Calculated properties

According to HSE06-D3(BJ)//r2SCAN+rVV10, the reaction Ge2H6(g) → GeH3* + GeH3* (dissociative adsorption; GeH3 goes to the Sn atom and GeH3 to the Ge atom) at the two atoms of one dimer (bare Ge and bare Sn) on otherwise H-covered Ge(001)-2×1 (2.56 nm² cell) (remark: not checked against measurements; other bonds change too; the product isn't quite the equation's) has an energy change on going from the separated reactants to the product of -0.65 eV. According to CCSD(T)//PBE0-D3(BJ), the gas-phase reaction Hf(NEtMe)(OMe)3 → Hf(NHMe)(OMe)3 + C2H4 (remark: not checked against measurements) has a one-step enthalpy of the transition state relative to the reactants at 298 K of 278.4 kJ/mol. According to r²SCAN, N_O in amorphous In-Ga-Zn-O (In:Ga:Zn = 1:1:2) (at an O site originally bonded to Ga at 1.86 Å, Ga at 1.88 Å, Zn at 1.99 Å, Fermi level at the conduction band minimum, against ½N2 and ½O2) (remark: a learned potential made the glass; not checked against measurements, and a related check on crystals missed; a single hole may be bound too weakly; one site in one model) has a defect formation energy E^f[X^q] for q = 0 of 4.40 eV. According to rev-vdW-DF2, the reaction Ru(acac)2(CO)* → Ru(acac)(CO)* + acac* on Ru(0001) (acac: acetylacetonate) (remark: this method missed its lab check) has an activation energy (Ea) relative to the adsorbed reactant state of 0.48 eV. At the HSE06 level, diffusion of the O vacancy along the (01-12) twin boundary in corundum Al2O3 (charge 0) (remark: not checked against measurements; not relaxed in its magnetic state) shows a defect segregation energy with respect to bulk Al2O3 (negative = bound) of -0.13 eV. According to scalar-relativistic ωB97M-V, an isolated pair of neutral Sr and Rh atoms (lowest electronic state found, relative to the separate atoms) (remark: not checked against measurements) has an E_int at R = 2.2 Å of -1.350 eV. At the HSE06 on r2SCAN geometries level, germanium (space group Fd-3m) with a substitutional phosphorus concentration of 1.4×10²¹ atoms/cm³ (3.12 at.%) (periodic array of neutral dopants, at the undoped r2SCAN lattice, no spin-orbit coupling, conduction band edge taken at L) (remark: not checked against measurements; the Fermi level is uncertain; the sampled k-points may miss some valleys) shows a Fermi level relative to the conduction band minimum of 0.518 eV. At the r2SCAN+rVV10 level, tetrakis(dimethylamido)hafnium adsorbed on a full inhibitor layer of butylphosphonic acid (bound by BuPO3H2 → PC4H10O3* + ½ H2; 5.9 per nm²), less one molecule per cell, on clean Mo(110) (1.54 nm² cell) (remark: not checked against measurements; the reference layer relaxed to a lower form) shows a molecular adsorption energy (negative if bound) of -0.63 eV. According to B3LYP-D4/C-PCM, the second saddle point on the path by which HF and H3O⁺ together cleave the Si–N bond of the SiCN model compound Si(CH3)2(NH2)-NHSiH3 in water (3 further explicit waters, etchant at 1 mol/L, its parts already together, associative path; at this point: H transfer) has a Si(central)–N(leaving) bond length of 1.818 angstrom and an abs(ν_imag) of 798 cm^-1. According to PBEsol + defect scattering theory, a silicon vacancy defect in HfSi2 in Cmcm (the 4c Si site whose nearest neighbor is Si at 2.39 Å) (remark: not checked against measurements; may not be converged with the cell's size) has a Δρ0,avg/c in the dilute limit of 28.5 μΩ cm per at.%. At the r²SCAN level, an O atom (bonded to 3 Ga and 1 Zn; to 3 Ga without the defect; 2.63 Å from the defect) at interstitial H (charge -1; as H on metal; nearest metals Ga at 1.7 Å, In at 2.3 Å, Ga at 2.5 Å, Ga at 2.6 Å and Zn at 3.1 Å) in amorphous InGaZnO4 quenched at 270 K/ps (remark: such values missed their lab check; a learned potential made the glass; usually not the lowest form at this charge) shows a ¹⁷O quadrupole coupling constant (C_Q) of 4.47 MHz and a quadrupolar asymmetry parameter ηQ of 0.09. At the PBEsol ΔSCF on r2SCAN+rVV10 geometries level, a P atom (bonded to 3 O and C) of intact adsorbed BuPO3H2 on hydroxylated (-111) face of monoclinic-phase HfO2 bearing 2.3 terminal and 2.3 bridging OH groups per square nanometer (coverage 0.76 per nm²) (remark: not checked against measurements; at best metastable, as a reacted form is lower) shows a core-level P 2p3/2 binding-energy shift (relative to P bonded to 3 O and C in gaseous BuPO3H2) of -0.79 eV.